First-principles data

* a free-standing (001) film of 6 cation layers cut from polar orthorhombic (Pca21) Hf0.5Zr0.5O2, polar axis c, Hf and Zr in alternate planes, 1×2 cell, with 2 × (OH⁻ added on the positive face and H⁺ added on the negative face), doped with 2 Dy for Hf and 1 O vacancy per 53 Å² cell, dopants in the outermost cation layer at the polarization's negative face: LDA on r2SCAN+rVV10 geometries (remark: the same calculation in r2SCAN+rVV10 missed its lab check; includes a lasting rearrangement of the host; includes the doped film's leaving its phase with the dopants in the middle; includes a move of the O vacancy to the surface with the dopants in the middle) Dy segregation energy relative to the film centre, negative when favourable -0.156 eV per Dy